Simulation summary

We ran DFT-r2SCAN on Rh2Be2Zn (space group I4/mmm) and found that its shear modulus is 88 GPa and its Young's modulus is 230 GPa.
When cubic tin disulfide (space group Fd-3m, #227) is calculated with DFT-r2SCAN, the density is 4.27 g/cm³, the energy above competing phases is -79 meV/atom and the cohesive energy is 3.54 eV/atom. Experiment gives SnS2 (P-3m1) a cohesive energy of 3.49 eV per atom (heats of formation). Experiment gives SnS2 (hexagonal, P-3m1) a density of 4.51 g/cm³.